Crystal, Space group, Case, Method, Formation energy with the Fermi level at midgap [eV]
BiInSe3, R3m, "Se on Bi's site, in the growth that favours it most", r²SCAN+rVV10 with HSE06 band edges, 0.86